| crystal | case | functional | remark | binding energy relative to 2 separated H interstitials 3.8 Å deep in amorphous HfO₂ (positive for binding), with the Fermi level at the a-InGa₃Zn₂O₈ VBM [eV] | dissociation energy into 2 separate interstitial H atoms 3.8 Å into amorphous HfO₂ (positive if bound), Fermi level at midgap in amorphous InGa₃Zn₂O₈ [eV] | binding energy (positive if bound) relative to 2 separate atoms of interstitial H 3.8 Å into the amorphous HfO₂, Fermi level at the CBM of amorphous InGa₃Zn₂O₈ [eV] |
|---|---|---|---|---|---|---|
| an O vacancy with added 2 H near the interface of amorphous HfO2 on amorphous InGa3Zn2O8 | 0.2 Å into the amorphous HfO2 from interface 1 | r2SCAN | one site in one model; includes a wider rearrangement of the stack; a lower structure may be missing; the passivant doesn't stay bonded at the defect; not checked against measurements | -0.67 | -0.67 | -0.67 |